Calculations on tetragonal InScAl2N4 in P-42m (in the InGaAl2N4 lattice) with PBE yield a lowest optical phonon at the zone centre (negative if imaginary) of 160.3 cm⁻¹, a mean electronic relative permittivity of 5.879, a long-wavelength refractive index (mean over directions) of 2.425 and a birefringence (extraordinary less ordinary index) of 0.056.